{"compound": "chalcopyrite ZnSiAs2", "space_group": "I-42d", "method": "r2SCAN's bands fitted to HSE06's (with spin-orbit coupling)", "band-gap energy of the bands employed, from HSE06 with spin-orbit coupling (SOC) [eV]": 1.68}
{"compound": "Be₂ZnTe₃", "space_group": "Cc", "method": "r2SCAN's bands fitted to HSE06's (with spin-orbit coupling)", "band-gap energy of the bands employed, from HSE06 with spin-orbit coupling (SOC) [eV]": 2.44}
{"compound": "SnCaBa", "space_group": "Pnma", "method": "r2SCAN's bands fitted to HSE06's (with spin-orbit coupling)", "band-gap energy of the bands employed, from HSE06 with spin-orbit coupling (SOC) [eV]": 0.56}
{"compound": "In₂MgS₄", "space_group": "Fd3̄m", "method": "r2SCAN's bands fitted to HSE06's (with spin-orbit coupling)", "band-gap energy of the bands employed, from HSE06 with spin-orbit coupling (SOC) [eV]": 2.73}
{"compound": "MgIn2Te4", "space_group": "I-4", "method": "r2SCAN's bands fitted to HSE06's (with spin-orbit coupling)", "band-gap energy of the bands employed, from HSE06 with spin-orbit coupling (SOC) [eV]": 1.74}
{"compound": "AlIn₃P₄", "space_group": "P4̄3m", "method": "r2SCAN's bands fitted to HSE06's (with spin-orbit coupling)", "band-gap energy of the bands employed, from HSE06 with spin-orbit coupling (SOC) [eV]": 1.98}
{"compound": "InCaBr₃", "space_group": "Cmcm", "method": "r2SCAN's bands fitted to HSE06's (with spin-orbit coupling)", "band-gap energy of the bands employed, from HSE06 with spin-orbit coupling (SOC) [eV]": 3.84}
{"compound": "K₃Se₂S", "space_group": "P6̄2m", "method": "r2SCAN's bands fitted to HSE06's (with spin-orbit coupling)", "band-gap energy of the bands employed, from HSE06 with spin-orbit coupling (SOC) [eV]": 1.61}
{"compound": "NbSe₂Br₂", "space_group": "P1̄", "method": "r2SCAN's bands fitted to HSE06's (with spin-orbit coupling)", "band-gap energy of the bands employed, from HSE06 with spin-orbit coupling (SOC) [eV]": 1.84}
{"compound": "InMg₂AgSe₄", "space_group": "Pmn2₁", "system": "temperature: 600, bands: hse06, carriers: electrons, doping: 19", "method": "r2SCAN's bands fitted to HSE06's (with spin-orbit coupling)", "band-gap energy of the bands employed, from HSE06 with spin-orbit coupling (SOC) [eV]": 2.18}
{"compound": "tetragonal InAgS₂", "method": "r2SCAN's bands fitted to HSE06's (with spin-orbit coupling)", "band-gap energy of the bands employed, from HSE06 with spin-orbit coupling (SOC) [eV]": 1.53}
{"compound": "SnZnLi₂S₄", "space_group": "Pc", "method": "r2SCAN's bands fitted to HSE06's (with spin-orbit coupling)", "band-gap energy of the bands employed, from HSE06 with spin-orbit coupling (SOC) [eV]": 3.37}
{"compound": "Zn₃CdS₄", "space_group": "I4̄2m", "system": "temperature: 900, bands: hse06, carriers: holes, doping: 19", "method": "r2SCAN's bands fitted to HSE06's (with spin-orbit coupling)", "band-gap energy of the bands employed, from HSE06 with spin-orbit coupling (SOC) [eV]": 2.97}
{"compound": "Be₃ZnTe₄", "space_group": "I4̄2m", "system": "temperature: 600, bands: hse06, carriers: electrons, doping: 19", "method": "r2SCAN's bands fitted to HSE06's (with spin-orbit coupling)", "band-gap energy of the bands employed, from HSE06 with spin-orbit coupling (SOC) [eV]": 2.41}
{"compound": "hexagonal InYO₃", "space_group": "P6₃cm", "method": "r2SCAN's bands fitted to HSE06's (with spin-orbit coupling)", "band-gap energy of the bands employed, from HSE06 with spin-orbit coupling (SOC) [eV]": 3.56}
{"compound": "Bi2OS2", "space_group": "P4/nmm", "method": "r2SCAN's bands fitted to HSE06's (with spin-orbit coupling)", "band-gap energy of the bands employed, from HSE06 with spin-orbit coupling (SOC) [eV]": 0.58}